Simulation summary

trigonal Ti2Si3C5 in P3m1, neutral interstitial Li (Li_i), 30-atom simulation cell
functional: GGA-PBEsol
remark: doubtful: the cells may differ in a second way, such as a distortion that only some of them made, so their differences needn't come from the stated change
calculated largest spacing between adjacent energy levels near the Fermi level: 0.789 eV

GaAlAsSb in R3m, neutral Ga vacancy, under +0.8% of biaxial strain in the (0001) plane (on the ordered crystal's own axes), 28-atom cell
functional: GGA-PBE
calculated E_LUMO − E_HOMO: 0.000 eV